Ti (P6/mmm), at 600 K / r2SCAN / median heat-carrier speed in the most thermally conductive direction: 3.1 km s⁻¹ / median relaxation time of heat-carrying phonons along the highest-κ direction: 4.0 ps
CuMoO$_4$-III (P$\bar{1}$, No. 2), absolute temperature 300 K / r2SCAN / median heat-carrier speed in the most thermally conductive direction: 2.5 km s⁻¹ / median relaxation time of heat-carrying phonons along the highest-κ direction: 8.8 ps
Bi2OS2 (C2/m), at 300 K / r²SCAN+rVV10 / median v$_g$ of heat-carrying phonons along the direction of lowest κ: 0.93 km s⁻¹ / median lifetime of heat-carrying phonons along the direction of lowest thermal conductivity: 17 ps
MoTeSe (R3m, No. 160), absolute temperature 300 K / r²SCAN+rVV10 / median v$_g$ of heat-carrying phonons along the direction of lowest κ: 1.1 km s⁻¹ / median lifetime of heat-carrying phonons along the direction of lowest thermal conductivity: 110 ps